First-principles data

InAu [Fm$\bar{3}$m]; r2SCAN; rigidity modulus 11 GPa; Young's modulus 31 GPa
Al$_5$Ti$_2$Ge [P$\bar{4}$m2]; r2SCAN; theoretical density 4.07 g/cm3; ΔE vs. competing phases 1 meV per atom; atomization energy per atom 4.32 eV per atom; density of states at the Fermi energy 0.26 per eV per atom
Mg15Hf15VRuB64 [P6/mmm]; r2SCAN; atomic volume 9.7 Å3/atom
CoZn$_3$Se$_4$(010) surface [Pmc2$_1$]; r2SCAN; surface energy σ 0.38 J/m^2
Nb$_7$TiN$_{12}$ [Pm], neutral N monovacancy, N-rich; r2SCAN; formation energy E$_f$ 0.44 eV
Ca3As2S6 [P-1], (001) surface, against: CdTe; r2SCAN+rVV10; semilocal IP 5.80 eV; electron affinity at the semilocal level 3.53 eV
Ga$_3$Ru$_2$Mn [P$\bar{3}$m1]; r2SCAN; formation energy per atom -0.34 eV per atom
SiC [Pa$\bar{3}$]; r2SCAN; B$_0$ 210 GPa; vs expt.: SiC (β (cubic), F-43m): bulk modulus 224 GPa
Mo$_2$VB$_4$(010) surface [Immm]; r2SCAN; surface energy σ 3.12 J/m^2
Ga$_2$HgO$_4$ [Pnma]; r2SCAN; calculated band gap 2.02 eV
SnCd$_{30}$Se$_{21}$S$_{11}$ [Cm]; r2SCAN+rVV10; atomic volume 27.2 Å3/atom
RbAlAs2S5 [P1]; HSE06; calculated smallest valence-to-conduction band separation at the same k-point 3.05 eV; calculated band gap with SOC 2.65 eV
Cs6GaSb3 [P21/m]; r2SCAN+rVV10; calculated band gap 1.00 eV
MoTe$_2$O$_7$ [P2$_1$/c]; HSE06; calculated band gap 4.04 eV
Hf$_{11}$N$_{15}$(100) surface [C2/m]; r2SCAN; ionisation energy 4.59 eV
ZrIn$_7$Lu$_{27}$N$_{35}$ [R3]; r2SCAN; theoretical density 11.06 g/cm3; ΔE vs. competing phases 39 meV per atom; atomization energy per atom 6.02 eV per atom; density of states at the Fermi energy 0.06 per eV per atom
Ni6As5Te3 [P-3m1], (0001) surface; r2SCAN (remark: on (0001), S next to Te, H to As); H$_2$S dissociation barrier starting from the gas-phase molecule at the r2SCAN level 0.91 eV; ΔE‡_diss(H$_2$S*, r²SCAN) 1.00 eV; E$_{TS}$ for H$_2$S dissociation in r2SCAN 0.91 eV; energy of dissociatively adsorbed H$_2$S with adjacent fragments, using the r²SCAN functional 0.83 eV
CuLaTeSe [P2$_1$/c]; r2SCAN+rVV10; atomic volume 24.7 Å3/atom
Sc$_8$CaSiS$_{10}$ [P1]; r2SCAN; formation energy per atom -2.06 eV per atom
Cd$_4$MgTe$_5$ [I$\bar{4}$m2]; r2SCAN+rVV10; B$_0$ 42 GPa
Ir$_2$Mn$_4$KAs$_2$ [P4/mmm]; r2SCAN; calculated band gap 0.00 eV
ScLuCl$_6$ [R$\bar{3}$]; r2SCAN; atomic volume 25.7 Å3/atom
La$_2$BN$_3$ [P2$_1$/c]; r2SCAN; rigidity modulus 30 GPa; Young's modulus 83 GPa
Mo$_2$NbCrO$_{10}$ [P2$_1$/m]; r2SCAN+U; B$_0$ 93 GPa
wurtzite InP [P6$_3$mc]; r2SCAN+rVV10; formation energy per atom -0.34 eV per atom; vs expt.: InP (F-43m): formation enthalpy -88.7 kJ/mol (298 K)
Al$_8$Bi$_{22}$AgLaO$_{48}$ [Pm]; r2SCANh; atomic volume 15.1 Å3/atom
TiTa2ON4 [Cmcm], (001) surface; r2SCAN; ionisation energy 5.21 eV
InAgSiSe$_4$ [I$\bar{4}$], B at the Si position; r2SCAN, against HSE06's band edges; acceptor ionization energy 0.66 eV; distance of the deepest charge transition level from the closer band edge 0.66 eV; acceptor-related photoluminescence band maximum ħω_max 0.98 eV; classical energy barrier to non-radiative capture at the defect 0.38 eV
Ta$_2$Sn$_3$Zn$_2$O$_{13}$ [P$\bar{1}$]; r2SCAN; theoretical density 7.48 g/cm3; ΔE vs. competing phases 34 meV per atom; atomization energy per atom 5.51 eV per atom
ScBaGe [P4/nmm]; r2SCAN; atomic volume 29.7 Å3/atom
Au$_3$Lu$_3$Sb$_4$ [I$\bar{4}$3d]; PBEsol; atomic volume 22.8 Å3/atom
Nb$_4$SrNa$_3$O$_{12}$ [Im$\bar{3}$]; r2SCAN; formation energy per atom -2.86 eV per atom